First-principles data

| Formula | Symmetry | measured | Theory | Result |
|---|---|---|---|---|
| Pd12Tl4B | Cmmm | - | r2SCAN | ρ<sub>calc</sub> 12.80 g/cm^3; cohesive energy per atom 4.03 eV per atom; density of states at the Fermi level 0.375 per eV per atom |
| wulfenite (lead molybdate) | - | density = 6.7 g/cm³ (wulfenite) | r2SCAN+U | ρ<sub>calc</sub> 6.79 g/cm^3; energy relative to the most stable decomposition products -85 meV/atom |
| TbWN<sub>3</sub> | Iba2 | - | r2SCAN | ρ<sub>calc</sub> 9.46 g/cm^3; energy relative to the most stable decomposition products 35 meV/atom |
| HgZn<sub>3</sub>Si<sub>21</sub>P<sub>3</sub> | P-31m | - | r2SCAN+rVV10 | ρ<sub>calc</sub> 3.03 g/cm^3; energy relative to the most stable decomposition products 50 meV/atom; cohesive energy per atom 4.23 eV per atom |
| Sc<sub>3</sub>InO<sub>6</sub> | Ibca | - | r2SCAN | ρ<sub>calc</sub> 4.70 g/cm^3; cohesive energy per atom 6.48 eV per atom |
| FePt<sub>2</sub>Cd | P4/mmm | - | r2SCAN | ρ<sub>calc</sub> 14.93 g/cm^3; energy relative to the most stable decomposition products -5 meV/atom; cohesive energy per atom 4.65 eV per atom; density of states at the Fermi level 0.28 per eV per atom |
| inverse spinel nickel gallate | Imma | - | r2SCAN+U+rVV10 | ρ<sub>calc</sub> 6.06 g/cm^3; energy relative to the most stable decomposition products 101 meV/atom |
| K2S3O6 | Pnma | density = 2.32 g/cm³ (K5_1 type) | r2SCAN | ρ<sub>calc</sub> 2.33 g/cm^3; energy relative to the most stable decomposition products 41 meV/atom; cohesive energy per atom 4.11 eV per atom |
| Pd<sub>5</sub>Au<sub>3</sub>InSn | C2/m | - | r2SCAN | ρ<sub>calc</sub> 13.58 g/cm^3; energy relative to the most stable decomposition products 12 meV/atom; cohesive energy per atom 4.02 eV per atom; density of states at the Fermi level 0.18 per eV per atom |
| Sn<sub>4</sub>Se<sub>9</sub> | C2/m | - | r2SCAN+rVV10 | ρ<sub>calc</sub> 5.62 g/cm^3; cohesive energy per atom 3.22 eV per atom |
| IrGe | Pnma | - | r2SCAN | ρ<sub>calc</sub> 14.08 g/cm^3; energy relative to the most stable decomposition products -15 meV/atom; cohesive energy per atom 5.84 eV per atom; density of states at the Fermi level 0.51 per eV per atom |
| Nb<sub>3</sub>WSe<sub>8</sub> | Cm | - | r2SCAN+rVV10 | ρ<sub>calc</sub> 6.93 g/cm^3; energy relative to the most stable decomposition products 9 meV/atom; cohesive energy per atom 5.10 eV per atom; density of states at the Fermi level 0.20 per eV per atom |
| Sc<sub>8</sub>Zr<sub>28</sub>AuC<sub>32</sub>SCl<sub>6</sub> | P3m1 | - | r2SCAN | ρ<sub>calc</sub> 5.69 g/cm^3; energy relative to the most stable decomposition products 47 meV/atom; cohesive energy per atom 7.05 eV per atom; density of states at the Fermi level 0.13 per eV per atom |
| LiPr<sub>4</sub>CuO<sub>8</sub> | Cmmm | - | r2SCAN | ρ<sub>calc</sub> 6.46 g/cm^3; energy relative to the most stable decomposition products -9 meV/atom |
| magnesium silicon arsenide | Pna2<sub>1</sub> | - | r2SCAN | ρ<sub>calc</sub> 3.57 g/cm^3; cohesive energy per atom 3.45 eV per atom |
| cadmium hydroxychloride | P-3m1 | - | r2SCAN+rVV10 | ρ<sub>calc</sub> 4.54 g/cm^3; energy relative to the most stable decomposition products 70 meV/atom; cohesive energy per atom 3.22 eV per atom |
| InSn<sub>2</sub>Bi | Pmmn | - | r2SCAN+rVV10 | ρ<sub>calc</sub> 8.28 g/cm^3; energy relative to the most stable decomposition products 68 meV/atom; cohesive energy per atom 2.98 eV per atom; density of states at the Fermi level 0.45 per eV per atom |
| SrGa<sub>2</sub>SiO<sub>6</sub> | P2<sub>1</sub>/c | - | r2SCAN | ρ<sub>calc</sub> 4.97 g/cm^3; energy relative to the most stable decomposition products 33 meV/atom; cohesive energy per atom 5.57 eV per atom |
| Ca<sub>7</sub>BeV<sub>4</sub>O<sub>12</sub> | P3m1 | - | HSE06 | ρ<sub>calc</sub> 3.90 g/cm^3; energy relative to the most stable decomposition products 110 meV/atom |
| Hg<sub>2</sub>Cd | R3m | - | vdW-DF-cx | ρ<sub>calc</sub> 12.43 g/cm^3; density of states at the Fermi level 0.303 per eV per atom |
| MgHfB<sub>4</sub> | P6/mmm | - | r2SCAN | ρ<sub>calc</sub> 6.93 g/cm^3; cohesive energy per atom 6.07 eV per atom; density of states at the Fermi level 0.112 per eV per atom |
| Pa3Pt | Pnma | - | r2SCAN | ρ<sub>calc</sub> 15.88 g/cm^3; energy relative to the most stable decomposition products 79 meV/atom; cohesive energy per atom 6.61 eV per atom; density of states at the Fermi level 1.57 per eV per atom |
| Zr19Te36 | P-3m1 | - | r2SCAN | ρ<sub>calc</sub> 6.07 g/cm^3; energy relative to the most stable decomposition products 21 meV/atom; cohesive energy per atom 4.50 eV per atom; density of states at the Fermi level 0.35 per eV per atom |
| Ba<sub>2</sub>Sr<sub>2</sub>Ni<sub>8</sub>V<sub>7</sub>SiO<sub>32</sub> | P1 | - | r2SCAN+U | ρ<sub>calc</sub> 4.87 g/cm^3; energy relative to the most stable decomposition products 19 meV/atom |